Calculated properties

With r2SCAN on HSE06 geometries, we obtain for an interstitial Cu atom complexed with an Al-for-Hf substitution in monoclinic hafnia [No. 14] (charge +1, spin 1/2, about C1 symmetry, nucleus: Hf with 7 O at 2.04 to 2.22 Å, 3.88 Å from the atom with the most spin) (remark: hardly checked against measurements for such a metal; the isotropic part lacks core polarization) an isotropic component of the ¹⁷⁷Hf hyperfine tensor of 2.75 MHz and a ¹⁷⁷Hf anisotropic hyperfine parameter b (A∥ = a + 2b) of 0.81 MHz.